DFT results

Compound  Symmetry  Functional  Cell volume per atom [Å^3/atom]
VCu3Zn2  P4/mmm  HSE06  13